| Compound | Symmetry | Case | Functional | Result |
|---|---|---|---|---|
| ordered TiSi<sub>1.25</sub>Ge<sub>0.75</sub> | Cm, #8 | - | revTPSS | density of states within about 0.4 eV of the Fermi level 0.313 states/eV per atom |
| Fe<sub>4</sub>N<sub>3</sub> (iron nitride) | I4/mmm, #139 | without spin polarization | DFT-r2SCAN | density of states within about 0.4 eV of the Fermi level 1.482 states/eV per atom |
| Ag<sub>8</sub>CuIn<sub>3</sub> intermetallic | P3m1, #156 | - | optB88-vdW | density of states within about 0.4 eV of the Fermi level 0.309 states/eV per atom |
| Mn<sub>2</sub>Co<sub>3</sub>Si (manganese cobalt silicide) | Cmmm, #65 | biaxially strained by -3% in the (001) plane | DFT-PBEsol | density of states within about 0.4 eV of the Fermi level 0.645 states/eV per atom; spin polarisation near the Fermi level 47.84 %; largest spin moment on one atom 2.862 μB; energy relative to the unstrained cell 20.27 meV/atom; mean in-plane stress, positive in tension -9.771 GPa |